cubic Y6Pt13Ga4 (Im-3m, no. 229), r2SCAN structure; PBEsol + Boltzmann transport with a constant relaxation time (remark: the same calculation in r2SCAN missed its lab check on Hall coefficients for a constant mean free path; the mean Hall coefficient's sign depends on the scattering that is assumed); ordinary low-field Hall coefficient RH at 295 K (negative for electrons) -2.26 ×10⁻¹⁰ m³/C
the reaction Al(N(CH3)2)* + H* → Al* + HN(CH3)2* on Al-terminated γ-TiAl(110); RPBE//rev-vdW-DF2 (remark: this method puts whole depositions too far uphill); reaction energy at infinite separation of the adsorbed species 0.60 eV
β-Si3N4(0001) (6.0 NH2/nm², 6.0 NH/nm²), O atom (in a molecule with no bond to the surface; bonded to C; accepting an H bond from N) of intact adsorbed HCOOH, coverage 0.67 per nm²; r2SCAN+rVV10; O-C bond distance 1.22 Å; H···acceptor distance of the hydrogen bond accepted from N 2.14 Å; z coordinate relative to the highest non-hydrogen atom of the slab without adsorbate 2.2 Å
a-Al2O3 (7.2 OH/nm²), reaction O-H* + MoOF4 → O-MoOF3* + HF, 1.11 nm² cell; rev-vdW-DF2//r2SCAN+rVV10 (remark: r2SCAN+rVV10 missed its lab check on barriers; one patch of a glass that a learned potential made; other bonds change too; the slab has a lower form); saddle-point energy relative to the isolated reactants -1.03 eV
alpha-quartz silica (P3_221, no. 154), Se-for-O substitution, net spin 2 μB at charge +2 and 1 μB at charge +1, in a metastable form at charge +1; DFT (r2SCAN) (remark: the spin is unsure); mass-weighted displacement ΔQ between charge states +2 and +1 3.11 amu^½ Å; maximum atomic displacement between charge states +2 and +1 0.28 Å
aqueous conversion of [Cu(C4H13N3)(H2O)]⁺ (roughly tetrahedral, singlet, ligand bound by 3 amine N) to [Cu(C4H13N3)]⁺ (T-shaped, singlet, ligand bound by 3 amine N), balanced by liquid water; ligand, in any protonation state: diethylenetriamine; PBE0-D3(BJ)/SMD//B3LYP-D4 with no outer waters (remark: not checked against measurements); Gibbs energy change under standard-state conditions at 25 °C -9.5 kJ/mol
CCHCHCCHCHC adsorbed on the Rh (211) facet; rev-vdW-DF2; minimum adsorbate–surface C–Rh distance 1.99 Å; maximum C-C bond length within the adsorbate 1.46 Å
monoclinic HfO2 (P21/c) alloyed with Ce at 6.25% of the metal sites, clamped to the polar phase's (001) plane at +2% biaxial strain, in its own lowest orientation, one quasi-random Hf30Ce2O64 cell; DFT (r2SCAN) (remark: not checked against measurements); tr(ε^S)/3 (static, relative) 18.6; strain-clamped static permittivity along the film normal, with both the long axis and the twofold axis in the plane of the film 21.1; average ion-clamped dielectric constant ε∞ 4.66; smallest principal component of the clamped static dielectric tensor 15.8; median principal value of the static relative permittivity tensor, constant strain 18.9; maximum principal value of the clamped static dielectric tensor (constant strain) 21.2